Calculated properties

formula	space group	method	ΔHf [eV/atom]	measured
SrBi2O6	P-31m	r2SCAN+rVV10	-1.55	-
γ-MnS	P63mc	r2SCAN	-1.12	MnS (cubic): formation enthalpy = -214.2 kJ/mol (298 K)
Sr15AcCr15AtO64	P1	PBEsol	-2.39	-
Sc16Sb15Te	Im-3m	r2SCAN+rVV10	-1.16	-
Fe3ZnC	Pm-3m	OFR2	0.04	-
Mg2Pt3O8	P4332	r2SCAN	-1.26	-
Na2Al2O(BO3)2	P-31c	r2SCAN	-2.77	-
Ni2PtIrO8	Cmm2	HSE06	-0.67	-
Ag2Pd2O7	Pmmm	r2SCAN	-0.19	-
rock salt GdN	-	r2SCAN	-1.78	formation enthalpy = -331 kJ/mol, or -1.72 eV/atom (rock salt)
Ti3Sn2B4	Immm	r2SCAN	-0.68	-
PtGe2Te2I2Br2	P-3m1	rev-vdW-DF2	-0.41	-